PdCdSb (F-43m)
functional: r2SCAN with the RPA's correction
mean energy of a set of vacancies with the RPA's correction: 1.28 eV